Simulation summary

When a neutral Ge-on-Si antisite (3-fold site) in Si8C7Ge [F-43m] (64-atom cell, from the pure elements) is calculated with SG4, the formation enthalpy is 1.18 eV.
When an As-for-Se substitution (AsSe) (site 2 of 2) in Se$_2$S [P2$_1$, no. 4] (substituted fraction x = 1/24) is calculated with PET-OMat-S+D3(BJ) (machine-learned potential), the substitution energy is 0.55 eV.
When Pd substituting for Ga in zinc-blende GaP [F-43m] (1 in 27) is calculated with rSCAN (remark: doubtful: the moment doesn't fit the electron count, so bands are partly filled on this k-mesh), the total spin magnetic moment of the cell is 1.249 Bohr magnetons and the maximum spin magnetic moment on a single atom is 0.336 Bohr magnetons.
When a (10-11) film of IrPd$_2$Sn$_4$ (≈11-Å-thick layer with the outermost Sn substituted by Ga, indices in the ordered crystal's lattice basis) is calculated with v2-sregTM, the calculated bandgap energy is 0.00 eV.
When an Ag$_2$CdSiTe$_4$(100) slab [I-42m, no. 121] (9.4 Å thick film) is calculated with MACE-MPA-0+D3(BJ) (machine-learned potential), the surface energy per unit area is 0.65 J/m^2.
When Se substituting for Te in ZrTe [P-6m2] (1 in 18) is calculated with HSE12, the electronic DOS in a window of about ±0.4 eV centered on the Fermi energy is 0.119 states/eV per atom.
We ran DFT-HSE06 on a Fe-for-Si substitution (FeSi) in chalcopyrite zinc silicon arsenide (substituted fraction x = 1/8) and found that its calculated HOMO-LUMO gap is 0.000 eV, its total spin magnetic moment of the cell is 4 Bohr magnetons and its maximum spin magnetic moment on a single atom is 3.638 Bohr magnetons.
We ran N12 on an As-for-Se substitution (AsSe) (site 1 of 4) in PbCd$_3$Se$_4$ [Pm, no. 6] (6.25% As doping) (remark: doubtful: the moment doesn't fit the electron count, so bands are partly filled on this k-mesh) and found that its calculated widest gap in the density of states around E$_F$ is 0.286 eV and its calculated HOMO-LUMO gap is 0.000 eV.
We ran optB88-vdW on an Ir-for-Mg substitution (IrMg) in antifluorite magnesium germanide (substituted fraction x = 1/32) (remark: doubtful: the moment doesn't fit the electron count, so bands are partly filled on this k-mesh) and found that its total spin magnetic moment of the cell is 1.468 Bohr magnetons and its maximum spin magnetic moment on a single atom is 0.460 Bohr magnetons.
When MgSiPAs [I212121] is calculated with MN12-SX, the calculated bandgap energy is 1.98 eV.
When Ga$_{14}$PbAl$_{10}$N$_{25}$ [P1, no. 1] is calculated with DFT (LDA), the maximum spin magnetic moment on a single atom is 0.125 Bohr magnetons.
When Nb$_4$Ru [C2/m, no. 12] is calculated with MACE-MPA-0 (machine-learned potential), the softest optical mode frequency at q = 0 (negative if unstable) is 132.0 1/cm.